Relaxed structures from a DFT study of randomly placed W atoms on Ta sites in Ta (Im-3m); 25.0 per 100 lattice sites

They can include metastable forms, forms that only their symmetry keeps from distorting, and reference structures, such as a clean host or a free molecule. Many lattices were held, and may come from another functional. Learned potentials proposed many of the starting structures, and made any amorphous part.

A periodic cell (150 Ta and 50 W atoms), relaxed in PBEsol with the lattice free:
200
Lattice="-3.2329 -6.4709 -12.9439 3.2327 -12.9417 6.472 -14.5723 -1.6203 4.8614" pbc="T T T"
W -4.829 -8.093 -11.304
Ta -6.475 -9.662 -9.739
W -3.22 -9.652 -9.702
Ta -6.466 -6.497 -9.73
Ta -3.222 -6.503 -9.709
Ta -1.6 -14.556 -8.069
Ta -4.856 -11.271 -8.074
Ta -1.624 -11.323 -8.083
Ta -17.792 -8.109 -8.065
Ta -14.621 -8.08 -8.095
W -11.331 -8.079 -8.076
W -1.655 -8.07 -8.063
Ta -8.07 -11.299 -8.049
Ta -8.036 -8.082 -8.026
Ta -4.856 -8.076 -8.038
Ta -4.861 -4.857 -8.02
Ta -3.279 -16.187 -6.466
Ta -12.928 -9.684 -6.49
Ta -9.738 -9.682 -6.472
Ta -12.948 -6.497 -6.494
Ta -9.745 -6.468 -6.477
W -3.242 -6.487 -6.455
Ta -6.465 -16.17 -6.433
Ta -9.714 -12.979 -6.419
Ta -6.475 -12.986 -6.408
Ta -3.272 -12.952 -6.442
Ta -12.937 -12.942 -6.436
W -16.189 -9.715 -6.443
W -6.448 -9.695 -6.435
Ta -3.218 -9.674 -6.447
W -6.439 -6.46 -6.429
Ta -14.561 -14.58 -4.875
Ta -8.052 -8.072 -4.869
W -4.839 -8.055 -4.866
Ta -1.666 -4.87 -4.877
Ta -8.049 -4.836 -4.866
W -4.856 -4.849 -4.874
Ta -8.115 -17.771 -4.814
Ta -4.868 -17.794 -4.82
Ta -1.626 -17.784 -4.846
W -11.325 -14.58 -4.826
W -8.124 -14.554 -4.807
W -4.843 -14.544 -4.816
Ta -1.613 -14.521 -4.842
Ta -14.58 -11.265 -4.82
Ta -11.331 -11.313 -4.797
Ta -8.088 -11.313 -4.835
Ta -4.851 -11.324 -4.843
Ta -1.605 -11.329 -4.836
Ta -14.584 -8.106 -4.798
Ta -11.377 -8.071 -4.798
Ta -1.623 -8.066 -4.822
W -9.702 -16.149 -3.251
Ta -6.437 -6.475 -3.257
W -3.256 -6.471 -3.27
Ta -3.243 -3.237 -3.26
Ta -9.682 -19.458 -3.243
Ta -6.49 -19.449 -3.234
Ta -0.015 -16.177 -3.226
Ta -12.953 -16.146 -3.219
Ta -6.473 -16.113 -3.215
Ta -3.276 -16.146 -3.228
Ta -12.961 -12.982 -3.224
W -9.695 -12.975 -3.232
Ta -6.46 -12.979 -3.209
W -3.267 -12.941 -3.194
Ta -0.023 -12.929 -3.196
W -12.944 -9.692 -3.207
Ta -9.712 -9.664 -3.209
Ta -6.425 -9.718 -3.215
Ta -3.254 -9.732 -3.226
W -0.009 -9.702 -3.215
Ta -16.238 -6.457 -3.179
W -12.934 -6.466 -3.2
Ta -9.737 -6.45 -3.199
W -6.474 -3.237 -3.241
Ta -14.58 -11.263 -1.65
Ta -1.622 -4.862 -1.658
Ta -4.847 -4.842 -1.664
Ta -1.591 -1.593 -1.675
Ta -14.545 -17.836 -1.637
Ta -11.313 -17.783 -1.637
Ta -8.126 -17.75 -1.621
Ta -4.827 -17.797 -1.575
Ta -11.283 -14.58 -1.614
W -8.123 -14.562 -1.617
Ta -1.649 -14.567 -1.578
W -14.577 -14.548 -1.602
W -4.816 -14.546 -1.593
Ta -11.346 -11.333 -1.647
Ta -8.117 -11.341 -1.639
W -4.814 -11.349 -1.615
W -1.64 -11.328 -1.626
Ta -14.544 -8.074 -1.63
W -11.377 -8.064 -1.619
Ta -8.078 -8.085 -1.623
Ta -4.805 -8.086 -1.619
Ta -1.638 -8.105 -1.643
Ta -14.508 -4.863 -1.612
W -11.362 -4.838 -1.61
Ta -8.089 -4.825 -1.628
Ta -12.944 -19.396 0.028
Ta -12.976 -16.159 -0.003
W -9.703 -16.172 -0.018
W -3.25 -16.172 -0.004
W -0.026 -16.192 0.019
Ta -6.477 -16.143 -0.029
Ta -6.449 -12.954 -0.032
Ta -12.994 -12.939 0.003
Ta -9.699 -12.947 -0.009
W -3.266 -12.927 -0.025
Ta -0.006 -12.899 -0.004
Ta -6.446 -9.762 -0.01
W -3.241 -9.762 -0.032
Ta -12.94 -9.699 0.023
Ta -9.762 -9.672 -0.012
Ta 0.026 -9.731 -0.021
W -12.912 -6.49 -0.012
Ta -9.754 -6.488 -0.025
Ta -6.472 -6.471 -0.014
Ta -3.226 -6.453 -0.004
Ta 0.028 -6.5 -0.038
W -9.703 -3.227 -0.02
Ta -6.483 -3.183 0.021
Ta -3.225 -3.189 0.023
Ta 0.003 -3.198 0.016
Ta -8.145 -17.775 1.636
Ta -11.3 -14.603 1.623
Ta -8.115 -14.599 1.633
Ta -4.811 -14.592 1.6
Ta -1.66 -14.587 1.58
Ta 1.596 -14.576 1.596
W -4.833 -11.355 1.582
Ta -11.336 -11.308 1.649
Ta -8.116 -11.322 1.637
Ta -1.658 -11.336 1.568
Ta -14.543 -8.083 1.609
W -11.352 -8.098 1.628
Ta -8.108 -8.119 1.627
Ta -4.824 -8.114 1.59
Ta -1.634 -8.128 1.577
Ta -14.53 -4.861 1.56
Ta -4.859 -4.853 1.621
Ta -11.348 -4.829 1.561
Ta -8.131 -4.848 1.584
Ta -1.59 -4.841 1.635
W -8.126 -1.629 1.598
W -4.862 -1.61 1.621
Ta -11.294 -17.786 1.654
Ta -6.447 -12.965 3.242
Ta -12.957 -12.942 3.213
Ta -9.709 -12.95 3.228
Ta -3.267 -12.932 3.249
Ta -0.019 -12.913 3.215
Ta -6.45 -9.753 3.215
Ta -3.237 -9.761 3.237
Ta 0.001 -9.762 3.226
W -12.965 -9.72 3.206
W -9.732 -9.704 3.216
Ta -12.928 -6.479 3.223
Ta -9.752 -6.478 3.212
Ta -6.483 -6.471 3.234
Ta -3.235 -6.467 3.246
Ta -0.005 -6.484 3.237
Ta -12.972 -3.227 3.212
Ta -9.697 -3.203 3.233
Ta -6.499 -3.182 3.23
Ta -12.983 -16.202 3.273
W -9.7 -16.198 3.265
Ta -6.475 -16.181 3.259
W -4.869 -14.591 4.839
Ta -1.633 -14.587 4.803
Ta 1.636 -11.354 4.842
Ta -1.622 -8.092 4.845
Ta -11.308 -14.573 4.876
Ta -8.129 -14.588 4.89
Ta -11.318 -11.325 4.872
Ta -8.143 -11.32 4.881
Ta -4.878 -11.327 4.882
W -1.632 -11.344 4.856
Ta -11.319 -8.148 4.852
Ta -8.138 -8.139 4.85
Ta -4.86 -8.099 4.853
Ta -8.1 -4.875 4.867
Ta -11.357 -4.828 4.882
W -9.72 -16.189 6.471
W -12.941 -12.97 6.477
W -9.72 -12.965 6.476
Ta -6.447 -12.97 6.477
Ta -3.248 -12.973 6.483
Ta -0.026 -12.959 6.478
Ta -12.965 -9.72 6.481
W -9.701 -9.7 6.501
Ta -6.479 -9.684 6.511
Ta -12.969 -6.461 6.506
Ta -8.137 -14.562 8.048
W -11.316 -14.541 8.053
Ta -11.298 -11.362 8.055
Ta -8.126 -11.345 8.093
W -9.722 -12.957 9.694

A periodic cell (150 Ta and 50 W atoms), relaxed in PBEsol with the lattice free:
200
Lattice="0.0106 -6.4592 -12.9472 -12.947 -6.4645 3.25 -6.4747 12.9418 -6.4798" pbc="T T T"
W -8.056 4.833 -17.831
Ta -12.931 0.043 -16.162
Ta -9.712 0.085 -16.204
Ta -12.927 3.223 -16.197
Ta -9.686 3.224 -16.192
Ta -6.503 3.267 -16.18
Ta -6.488 6.413 -16.165
Ta -17.782 -1.625 -14.554
Ta -11.316 -1.589 -14.565
Ta -4.837 -1.599 -14.578
Ta -4.851 1.624 -14.571
W -8.095 4.852 -14.559
W -14.603 -1.586 -14.535
Ta -8.055 -1.554 -14.544
Ta -17.776 1.599 -14.527
Ta -14.575 1.645 -14.528
Ta -8.057 1.612 -14.533
W -11.336 1.662 -14.544
Ta -11.351 4.85 -14.548
Ta -12.972 -3.188 -12.98
Ta -12.927 0.037 -12.959
Ta -6.493 3.312 -12.961
W -16.193 -3.201 -12.948
Ta -9.699 -3.217 -12.942
Ta -6.425 -3.208 -12.923
Ta -3.217 -3.189 -12.907
W -16.181 -0.009 -12.937
W -6.446 0.02 -12.941
Ta -3.216 -0.019 -12.908
Ta -9.753 0.077 -12.935
W -12.894 3.24 -12.925
Ta -16.187 3.251 -12.936
Ta -9.71 3.265 -12.932
Ta -9.664 6.433 -12.914
Ta -6.484 6.476 -12.93
Ta -6.486 9.709 -12.928
Ta -14.569 -8.076 -11.366
W -17.77 -1.601 -11.35
W -8.068 -8.116 -11.327
Ta -4.853 -8.108 -11.344
Ta -11.359 -8.046 -11.343
Ta -4.822 -4.866 -11.316
Ta -1.598 -4.858 -11.327
Ta -14.566 -4.822 -11.346
Ta -11.372 -4.846 -11.331
Ta -8.077 -4.835 -11.321
Ta -14.572 -1.605 -11.333
Ta -11.35 -1.624 -11.305
W -4.871 -1.575 -11.312
Ta -8.066 -1.549 -11.319
Ta -17.792 1.625 -11.346
Ta -8.073 1.62 -11.303
Ta -4.889 1.607 -11.323
Ta -14.555 1.656 -11.339
W -11.34 1.684 -11.31
Ta -14.551 4.847 -11.336
W -11.338 4.836 -11.308
W -8.106 4.848 -11.299
Ta -4.84 4.866 -11.323
W -8.087 8.116 -11.329
Ta -12.936 -9.694 -9.691
Ta -9.709 -9.699 -9.739
Ta -12.966 -6.489 -9.681
Ta -9.687 -6.485 -9.725
Ta -6.481 -6.494 -9.713
Ta -3.189 -6.519 -9.693
Ta -16.214 -3.208 -9.711
W -12.948 -3.232 -9.71
Ta -9.692 -3.229 -9.713
Ta -6.436 -3.222 -9.712
Ta -3.207 -3.173 -9.711
Ta -16.218 0.027 -9.703
Ta -9.754 0.05 -9.704
W -6.462 0.003 -9.712
Ta -3.206 -0.037 -9.711
Ta -12.912 0.062 -9.714
Ta -3.233 3.237 -9.702
Ta -16.191 3.259 -9.664
W -12.922 3.266 -9.712
W -9.727 3.265 -9.742
Ta -6.482 3.286 -9.726
Ta -12.937 6.48 -9.711
Ta -9.696 6.493 -9.744
Ta -6.469 6.518 -9.747
W -6.452 9.697 -9.729
W -14.532 -8.058 -8.064
Ta -11.319 -4.853 -8.055
Ta -8.118 -4.856 -8.051
Ta -14.518 -4.828 -8.078
Ta -4.813 -4.839 -8.06
Ta -1.628 -4.835 -8.071
Ta -11.326 -1.654 -8.089
Ta -14.544 -1.617 -8.111
Ta -8.082 -1.593 -8.075
Ta -4.872 -1.602 -8.054
W -1.604 -1.61 -8.076
Ta -14.551 1.647 -8.117
Ta -8.07 1.626 -8.114
Ta -4.883 1.585 -8.091
W -17.819 1.658 -8.069
W -11.324 1.671 -8.125
Ta -11.309 4.848 -8.133
Ta -17.8 4.877 -8.061
W -14.56 4.87 -8.102
Ta -8.082 4.893 -8.086
Ta -4.859 4.9 -8.071
W -11.333 8.099 -8.101
Ta -8.032 8.111 -8.087
W -4.88 8.097 -8.067
Ta -8.082 -8.086 -8.03
Ta -11.303 -8.04 -8.039
Ta -12.977 -9.666 -6.454
Ta -6.485 -3.268 -6.451
W -3.179 -3.231 -6.451
Ta -12.933 0.036 -6.493
Ta -9.747 0.038 -6.503
W -6.469 -0.004 -6.466
Ta -3.178 -0.029 -6.475
Ta -16.219 0.059 -6.472
Ta -16.216 3.244 -6.474
Ta -9.719 3.241 -6.499
Ta -12.957 3.25 -6.506
Ta -6.447 3.275 -6.458
Ta -3.245 3.265 -6.461
W -16.198 6.46 -6.464
Ta -12.927 6.483 -6.507
Ta -9.729 6.536 -6.472
W -6.463 6.51 -6.482
W -6.462 9.707 -6.481
W -12.947 -6.462 -6.432
Ta -6.451 -6.462 -6.418
W -9.699 -6.44 -6.426
W -9.717 -3.258 -6.436
Ta -12.934 -3.24 -6.435
Ta -9.695 9.667 -6.446
Ta -11.313 -8.048 -4.865
W -11.325 -4.852 -4.858
W -8.111 -4.862 -4.857
Ta -4.822 -4.83 -4.878
Ta -8.09 -1.621 -4.902
Ta -4.851 -1.633 -4.882
Ta -8.066 1.606 -4.881
Ta -4.841 1.604 -4.86
W -17.811 4.838 -4.864
Ta -14.586 4.889 -4.88
Ta -11.336 4.868 -4.862
Ta -8.088 4.887 -4.884
W -4.84 4.891 -4.884
Ta -14.57 8.069 -4.89
W -11.344 8.107 -4.874
W -8.048 8.093 -4.895
Ta -4.852 8.114 -4.889
Ta -14.532 -4.837 -4.829
Ta -14.57 -1.596 -4.816
Ta -11.329 -1.649 -4.846
W -1.602 -1.647 -4.842
Ta -14.595 1.623 -4.836
Ta -11.334 1.633 -4.837
Ta -3.201 -0.049 -3.266
Ta -16.205 3.271 -3.263
Ta -6.449 3.269 -3.266
W -3.23 3.263 -3.28
Ta -3.259 6.448 -3.276
Ta -19.392 6.459 -3.255
Ta -16.203 6.463 -3.25
Ta -6.47 6.493 -3.288
Ta -12.951 -6.489 -3.222
Ta -9.693 -6.449 -3.235
Ta -9.684 -3.26 -3.232
Ta -6.484 -3.262 -3.218
Ta -3.212 -3.264 -3.241
W -12.946 -3.238 -3.22
W -16.203 0.011 -3.222
Ta -12.964 -0.002 -3.229
Ta -9.688 -0.036 -3.217
Ta -6.484 -0.037 -3.203
Ta -12.987 3.276 -3.215
Ta -9.709 3.252 -3.23
Ta -11.326 -4.855 -1.609
Ta -8.099 -4.865 -1.573
Ta -14.554 -4.813 -1.605
W -8.071 -1.657 -1.612
Ta -4.844 -1.651 -1.603
Ta -1.574 -1.675 -1.619
W -14.575 -1.609 -1.618
Ta -11.368 -1.634 -1.619
Ta -14.608 1.61 -1.605
Ta -11.364 1.592 -1.594
Ta -8.076 1.636 -1.618
Ta -4.813 1.633 -1.64
Ta -1.64 1.625 -1.644
Ta -12.927 -6.485 0.029
Ta -12.939 -3.251 0.021
W -6.469 -3.253 -0.003
Ta -9.704 -3.219 0.026
W -12.989 -0.016 -0.019
Ta -9.672 -0.044 0
Ta -6.497 -0.041 -0.003
Ta -3.198 -0.046 0.02
W -11.32 -4.865 1.618

A periodic cell (150 Ta and 50 W atoms), relaxed in PBEsol with the lattice free:
200
Lattice="0.0019 -6.472 12.9376 0.0034 -12.9456 -6.4695 16.2026 -0.0043 0.0002" pbc="T T T"
Ta 8.103 -11.361 -4.867
Ta 1.62 -11.311 -4.864
Ta 14.611 -11.34 -4.872
Ta 4.832 -11.319 -4.827
Ta 11.363 -11.335 -4.838
Ta 3.256 -12.976 -3.227
Ta 6.463 -12.972 -3.225
Ta 9.737 -12.98 -3.227
Ta 12.956 -12.978 -3.221
Ta 0.013 -12.915 -3.195
W 3.204 -9.711 -3.199
Ta 6.517 -9.734 -3.227
Ta 9.713 -9.738 -3.228
Ta 13.01 -9.706 -3.227
Ta 16.196 -9.709 -3.187
Ta 0.007 -6.471 -3.198
Ta 3.191 -6.458 -3.173
Ta 6.477 -6.454 -3.213
Ta 1.646 -14.625 -1.634
W 4.841 -14.613 -1.643
Ta 8.101 -14.613 -1.631
W 11.355 -14.595 -1.593
Ta 14.575 -14.599 -1.6
W 1.645 -11.328 -1.639
Ta 4.859 -11.292 -1.624
W 8.1 -11.322 -1.599
Ta 11.331 -11.309 -1.604
W 14.586 -11.335 -1.617
W 1.618 -8.067 -1.619
Ta 4.86 -8.118 -1.612
Ta 8.118 -8.094 -1.563
Ta 11.319 -8.082 -1.585
Ta 14.605 -8.052 -1.583
Ta 11.307 -4.852 -1.574
W 1.604 -4.818 -1.594
Ta 4.851 -4.825 -1.61
Ta 8.103 -4.841 -1.558
W 14.637 -4.831 -1.609
Ta 6.486 -12.965 -0.055
W 3.227 -16.164 -0.013
Ta 6.459 -16.17 -0.023
W 9.777 -16.165 0.011
Ta 3.224 -12.952 -0.036
Ta 9.741 -12.982 -0.043
Ta 12.948 -12.969 -0.02
Ta 0.019 -12.942 -0.022
Ta 0.037 -9.703 -0.026
Ta 3.175 -9.676 -0.008
W 6.483 -9.733 -0.021
W 9.714 -9.743 -0.018
Ta 13.015 -9.717 -0.019
W 0.043 -6.459 -0.022
Ta 3.209 -6.457 0.008
W 9.712 -6.458 0.007
Ta 6.438 -6.439 0.023
Ta 13 -6.437 -0.022
W 0.036 -3.253 -0.035
Ta 3.249 -3.235 -0.007
W 6.432 -3.214 0.008
W 9.71 -3.194 0.004
Ta 12.983 -3.241 -0.01
Ta 3.254 -0.074 -0.007
Ta 6.455 -0.054 -0.011
W 1.623 -14.603 1.582
Ta 4.844 -14.582 1.585
Ta 8.146 -14.573 1.602
W 11.344 -14.58 1.611
Ta 14.561 -14.589 1.586
Ta 1.619 -11.322 1.6
Ta 4.876 -11.306 1.579
Ta 8.123 -11.327 1.6
Ta 11.316 -11.323 1.61
Ta 14.592 -11.33 1.631
Ta 4.877 -8.114 1.587
Ta 8.111 -8.099 1.567
Ta 11.32 -8.075 1.584
W 1.597 -8.036 1.613
Ta 14.627 -8.035 1.619
Ta 11.317 -4.86 1.587
Ta 14.644 -4.865 1.596
Ta 1.587 -4.843 1.626
W 4.853 -4.822 1.631
Ta 8.093 -4.814 1.594
Ta 1.621 -1.664 1.626
W 4.864 -1.661 1.632
Ta 8.07 -1.67 1.612
W 11.332 -1.639 1.585
Ta 14.623 -1.645 1.595
Ta 3.202 -16.178 3.211
Ta 6.487 -16.187 3.22
Ta 9.798 -16.22 3.213
Ta 12.961 -16.243 3.218
Ta 16.176 -16.219 3.188
Ta 0.033 -12.951 3.222
W 9.751 -12.972 3.195
Ta 12.961 -12.981 3.204
Ta 3.194 -12.944 3.216
Ta 6.481 -12.944 3.216
Ta 0.056 -9.684 3.246
Ta 3.188 -9.682 3.241
Ta 6.485 -9.71 3.241
Ta 9.724 -9.691 3.232
Ta 12.969 -9.696 3.233
Ta 3.228 -6.485 3.195
Ta 6.457 -6.45 3.205
W 3.27 -3.241 3.206
W 6.438 -3.227 3.215
Ta 9.763 -3.202 3.235
Ta 12.951 -3.224 3.236
W 0.025 -6.476 3.253
Ta 9.715 -6.454 3.253
Ta 12.984 -6.436 3.261
Ta 16.178 -3.264 3.269
Ta 1.6 -17.818 4.845
Ta 4.849 -17.808 4.844
Ta 8.091 -17.809 4.836
W 11.363 -17.817 4.841
W 14.631 -17.823 4.847
Ta 4.85 -14.564 4.847
Ta 8.161 -14.525 4.832
Ta 4.862 -11.32 4.849
Ta 14.6 -8.071 4.828
Ta 1.652 -4.853 4.849
Ta 4.815 -4.839 4.845
Ta 8.091 -4.814 4.847
Ta 1.575 -14.613 4.879
Ta 14.6 -14.587 4.851
Ta 11.337 -14.526 4.854
W 1.61 -11.317 4.857
Ta 8.161 -11.343 4.87
Ta 11.313 -11.349 4.861
Ta 14.575 -11.328 4.853
Ta 4.835 -8.063 4.852
Ta 8.121 -8.099 4.869
Ta 11.34 -8.106 4.888
W 1.616 -8.03 4.865
W 14.59 -4.859 4.851
Ta 11.349 -4.823 4.879
Ta 9.755 -16.224 6.437
Ta 12.981 -16.209 6.449
Ta 3.24 -16.193 6.462
Ta 6.494 -16.184 6.464
W 16.17 -16.196 6.466
Ta 12.994 -12.953 6.52
Ta 0.009 -12.924 6.479
Ta 3.203 -12.906 6.461
Ta 6.462 -12.932 6.482
W 9.758 -12.94 6.489
Ta 0.027 -9.668 6.455
Ta 3.208 -9.695 6.454
Ta 6.441 -9.68 6.497
W 9.748 -9.714 6.494
Ta 12.994 -9.703 6.518
W 3.217 -6.508 6.465
Ta 6.459 -6.484 6.482
Ta 16.167 -6.476 6.479
Ta 9.755 -6.435 6.493
Ta 13.01 -6.443 6.514
W 12.96 -3.259 6.484
Ta 16.181 -3.281 6.485
Ta 4.805 -4.855 8.038
Ta 1.624 -14.597 8.091
Ta 4.827 -14.577 8.126
Ta 11.343 -14.561 8.076
W 14.611 -14.581 8.082
Ta 8.132 -14.538 8.068
Ta 1.616 -11.27 8.149
Ta 4.814 -11.303 8.128
Ta 8.126 -11.314 8.067
W 11.342 -11.327 8.074
Ta 14.634 -11.302 8.11
Ta 1.616 -8.085 8.133
W 4.812 -8.083 8.089
Ta 8.131 -8.106 8.068
Ta 11.344 -8.109 8.082
W 14.626 -8.087 8.128
Ta 1.632 -4.911 8.067
W 14.594 -4.864 8.089
Ta 8.11 -4.844 8.066
W 11.363 -4.836 8.054
Ta 9.747 -12.916 9.698
Ta 12.996 -12.921 9.699
W 0.013 -9.706 9.733
W 3.235 -9.68 9.748
Ta 6.467 -9.658 9.727
Ta 9.721 -9.709 9.716
Ta 12.993 -9.722 9.692
Ta 3.25 -6.524 9.728
Ta 6.458 -6.531 9.713
Ta 9.744 -6.468 9.72
W 16.185 -6.491 9.704
Ta 12.988 -6.441 9.687
W 1.592 -8.117 11.305
W 4.845 -8.123 11.33
Ta 11.354 -8.126 11.31
Ta 14.638 -8.112 11.311
W 8.101 -8.123 11.353
Ta 0.017 -6.489 12.913
Ta 9.738 -6.494 12.913
Ta 12.959 -6.475 12.906
